First-principles data

DFT-PBEsol gives rhombohedral Mg6Sb3As [#166] a density of 3.559 g/cm³, a mean distance to the nearest neighbour of 2.732 Å, a lattice constant a of 9.045 Å, a lattice constant c of 11.58 Å and a mean distance from Sb to its 6 nearest neighbours of 2.856 Å. PBE+D2 predicts that a free-standing 2D crystal of trigonal niobium(IV) sulfide [#164] (1 layer) has a density of states within about 0.2 eV of the Fermi level of 0.595 states/eV per atom. RPBE+D3 predicts that Al substituting for Mg (next to 1 S and 3 Te) in Mg3S2Te [P3m1] (1 in 12) has a theoretical widest gap near the Fermi level of 1.666 eV and a theoretical gap between filled and empty levels of 0.000 eV. PBE+D3(BJ) predicts that a free-standing 2D crystal of tetragonal PbSnO2 [#129] (3 layers) (remark: doubtful) has an electron affinity of 2.5 eV.